zinc-blende InSb [F-43m], Li on In's site, with the pure elements as reservoirs by HSE06 (remark: an unsure finite-size correction; not checked against measurements) => formation energy with the Fermi level at midgap 0.86 eV, most stable charge state with the Fermi level at midgap -2 e, formation energy E_f of the defect with charge -2 for a Fermi level at the top of the valence band 1.22 eV